compound & symmetry & system & functional & volume [Å³ per atom] \\
\hline
NbCoCu4 & #216 & (001) plane strained biaxially by +3% & r2SCAN & 12.7 \\